With LDA, we obtain for a two-dimensional structure of 1T-TiSSe (space group P3m1) (3 layers thick) (remark: doubtful) a workfunction of 5.7 eV.

Calculations on the (001) surface of B20 CoSi (space group P213) (4.4 Å film) with PBEsol yield a workfunction of 4.7 eV. As measured, CoSi (P213) has a work function of 4.87 eV (polycrystal).

Calculations on the (11-20) surface of HfNbCN (space group R3m) (4.7 Å film) with r2SCAN+rVV10 yield a workfunction of 3.7 eV.

Calculations on a two-dimensional structure of aluminum antimonide (AlSb) (space group R-3m) (2 layers thick) with r2SCAN+D4 yield a workfunction of 4.2 eV. When AlSb (zincblende, F-43m) is measured, the work function is 4.86 eV.

With RPBE, we obtain for the (010) surface of marcasite FeTe2 (space group Pnnm) (6.3 Å film) (remark: doubtful) a workfunction of 4.7 eV.

With r2SCAN, we obtain for WGeSi (100) (space group Ibam) (8.0-Å-thick slab) a workfunction of 4.6 eV.

Calculations on the (001) surface of WMo (space group P21/m) (15.6 Å film) with LDA yield a workfunction of 4.5 eV.

With LDA, we obtain for a (111)-oriented slab of Mg-Cd compound Mg3Cd (~8 Å thick, outermost Cd replaced by Bi) a workfunction of 4.0 eV.